According to r2SCAN, Rb2CuVO4 (rubidium copper vanadium oxide) (Cmc2_1) has a formation energy of -2.04 eV per atom.

At the r2SCAN level, Zn5O4 (P1) shows a density of 5.84 g/cm³, an energy above competing phases of 47 meV/atom, a cohesive energy of 3.49 eV/atom and a states at Fermi level of 0.04 per eV per atom.

According to HSE06, Bi2Se5 (bismuth selenide) (P-3) has a computed least direct gap of 1.02 eV.

At the r2SCAN level, intermetallic Sc2FePt (Fm-3m) shows a magnetic moment of 0.00 μB per atom.